First-principles data

r2SCAN meta-GGA run on Al2NP (P3m1), silicon-on-phosphorus substitution, 1-in-9 replacement (remark: doubtful: the moment doesn't fit the electron count, so bands are partly filled on this k-mesh) finished: net spin moment of the cell = 0.629 μB, largest spin moment on one atom = 0.100 μB
DFT-LDA run on NaLiAl2Se4 (C2221), neutral F interstitial, 32-atom cell (remark: doubtful: the moment doesn't fit the electron count, so bands are partly filled on this k-mesh) finished: net spin moment of the cell = 0.826 μB, largest spin moment on one atom = 0.130 μB
PBE+rVV10L run on TiHfO4 (P2_1/m), neutral hafnium-site vacancy, supercell of 24 atoms (remark: doubtful: the run may have ended in a false, metastable or unconverged electronic or spin state) finished: net spin moment of the cell = 0.002 μB, largest spin moment on one atom = 0.000 μB
DFT (PBEsol) run on BaTiO3 (Amm2), Cl substituting for O (next to 2 Ti), 8.33% Cl (remark: doubtful) finished: net spin moment of the cell = 0.157 μB, largest spin moment on one atom = 0.051 μB
DFT-LDA run on zinc-blende AlP (F-43m), neutral P vacancy, 32-atom cell (remark: doubtful: the moment doesn't fit the electron count, so bands are partly filled on this k-mesh) finished: net spin moment of the cell = 0.547 μB, largest spin moment on one atom = 0.025 μB
PBE+D3(BJ) run on Ge3Si3N8 (C2), neutral Ge vacancy (site 2 of 2), 28-atom cell finished: net spin moment of the cell = 4 μB, largest spin moment on one atom = 0.466 μB
MS2 run on Al3GaP3As (Pmm2), neutral gallium-site vacancy, supercell of 32 atoms (remark: doubtful: the moment doesn't fit the electron count, so bands are partly filled on this k-mesh) finished: net spin moment of the cell = 1.881 μB, largest spin moment on one atom = 0.222 μB
DFT (PBEsol) run on rock-salt LiCl (Fm-3m), Mg substituting for Li, 1 in 27 finished: net spin moment of the cell = 1 μB, largest spin moment on one atom = 0.289 μB
DFT (PBE) run on B3 AlAs, neutral aluminum antisite on the arsenic site, supercell of 32 atoms finished: net spin moment of the cell = 1.994 μB, largest spin moment on one atom = 0.149 μB
r2SCAN+D3(BJ) run on ZrHfS3Se (P3m1), chlorine-on-sulfur substitution (site 3 of 3), 1-in-12 replacement (remark: doubtful) finished: net spin moment of the cell = 0.122 μB, largest spin moment on one atom = 0.021 μB
DFT-LDA run on ScInSi2O7 (C2), neutral Sc interstitial, 33-atom cell finished: net spin moment of the cell = 1 μB, largest spin moment on one atom = 0.401 μB
SCAN run on Ge3SiO8 (Cmmm), As substituting for O (site 3 of 3), 1 in 16 finished: net spin moment of the cell = 1 μB, largest spin moment on one atom = 0.329 μB
DFT (PBE) run on Cd2Sn3O8 (C2/m), neutral Cd vacancy, 26-atom cell finished: net spin moment of the cell = 1.999 μB, largest spin moment on one atom = 0.358 μB
HSEsol run on MgCaC2N4 (C2/m), sodium-on-calcium substitution, 1-in-4 replacement (remark: doubtful) finished: net spin moment of the cell = 0.000 μB, largest spin moment on one atom = 0.000 μB
DFT (PBE) run on ZnBe3O4 (I-42m), lithium-on-beryllium substitution (site 1 of 2), +0.5% (001) epitaxial strain, dopant fraction 1/15 finished: net spin moment of the cell = 0.998 μB, largest spin moment on one atom = 0.142 μB
PBE0 run on Zn3Cd3S4Se2 (P3m1), aluminum-on-cadmium substitution (site 2 of 3), 1-in-9 replacement (remark: doubtful) finished: net spin moment of the cell = 0.000 μB, largest spin moment on one atom = 0.000 μB
DFT (PBEsol) run on Cu2Mn2AsSb (P4mm), neutral As vacancy, 24-atom cell (remark: doubtful: the result may have an error that comes from the set-up or the analysis) finished: net spin moment of the cell = 0.330 μB
DFT-LDA run on orthorhombic SiS2, aluminum-on-silicon substitution, 1-in-16 replacement (remark: doubtful) finished: net spin moment of the cell = 0.057 μB, largest spin moment on one atom = 0.009 μB
r2SCAN meta-GGA run on SnSi3C4 (P-43m), gallium-on-tin substitution, 1-in-8 replacement (remark: doubtful) finished: net spin moment of the cell = 1 μB
DFT (PBE) run on Cd3ZnS4 (P3m1), Sb substituting for Zn, under -2.4% of biaxial strain in the (0001) plane (on the ordered crystal's own axes), 1 in 4 (remark: doubtful: the moment doesn't fit the electron count, so bands are partly filled on this k-mesh) finished: net spin moment of the cell = 0.667 μB, largest spin moment on one atom = 0.471 μB
PBE0 run on wurtzite CuI, cadmium-on-copper substitution, 1-in-18 replacement (remark: doubtful) finished: net spin moment of the cell = 1 μB
DFT (PBE) run on SnSi3Ge4 (P-43m), Mg substituting for Sn, 1 in 4 (remark: doubtful: the moment doesn't fit the electron count, so bands are partly filled on this k-mesh) finished: net spin moment of the cell = 0.889 μB, largest spin moment on one atom = 0.032 μB
LAK run on α-cristobalite SiO2 (P41212), B substituting for Si, 25% B finished: net spin moment of the cell = 1 μB, largest spin moment on one atom = 0.224 μB
DFT (PBE) run on GeSiN2O (Cm), gallium-on-silicon substitution, 1-in-6 replacement finished: net spin moment of the cell = 0.995 μB, largest spin moment on one atom = 0.081 μB